DFT results

Within vdW-DF-C09, MgLaSn (space group Fmmm, orthorhombic) is found to have a volume per atom of 28.1 Å3/atom.

Ag2In2STe3 (space group C2) was studied in vdW-DF2, where its volume per atom equals 35.4 Å3/atom.

Within r2SCAN+rVV10, TlAgAlF5 (space group Imm2) is found to have a volume per atom of 15.9 Å3/atom.

NbAu (space group Cmme, orthorhombic) was studied in r2SCAN meta-GGA, where its volume per atom equals 17.7 Å3/atom.

Ag<sub>2</sub>Cu<sub>3</sub> (space group P4/mmm, tetragonal) was studied in DFT (PBEsol), where its volume per atom equals 13.5 Å3/atom.

Within DFT (PBEsol), Zr2InAl (space group P4/mmm) is found to have a volume per atom of 20.0 Å3/atom.

Ni<sub>2</sub>SnSb (space group Pmmn, orthorhombic) was studied in SevenNet-0 (machine-learned potential), where its volume per atom equals 17.4 Å3/atom.

Within r2SCAN+D3(BJ)-ATM, ZnCd<sub>5</sub>S<sub>5</sub>Se (space group P2, monoclinic) is found to have a volume per atom of 24.5 Å3/atom.

PtNiGa (space group P-1, triclinic) was studied in PET-OMat-S (machine-learned potential), where its volume per atom equals 13.6 Å3/atom.

Within SevenNet-0+D3(BJ) (machine-learned potential), ordered Sb<sub>2</sub>S<sub>1.5</sub>Se<sub>1.5</sub> (space group Pmc2<sub>1</sub>, orthorhombic) is found to have a volume per atom of 24.2 Å3/atom.

Within rVV10, ScBiTe3 (space group R3m) is found to have a volume per atom of 33.2 Å3/atom.

ordered Hf<sub>0.75</sub>Zr<sub>0.25</sub>O<sub>2</sub> (space group I-42m, tetragonal) was studied in HSE06 hybrid DFT, where its volume per atom equals 10.9 Å3/atom.

Hf<sub>4</sub>Cu<sub>11</sub>Ni (space group Cm, monoclinic) was studied in r2SCAN meta-GGA, where its volume per atom equals 13.8 Å3/atom.

Within DFT (PBEsol), Ga<sub>4</sub>NAs<sub>2</sub>Sb (space group I-42m, tetragonal) is found to have a volume per atom of 20.3 Å3/atom.

CuAg<sub>3</sub>Zn<sub>2</sub>Si<sub>2</sub>S<sub>8</sub> (space group P1, triclinic) was studied in HSE06 hybrid DFT, where its volume per atom equals 20.3 Å3/atom.

Within r2SCAN-L, Hg2MgSTeSe (space group Cm) is found to have a volume per atom of 29.2 Å3/atom.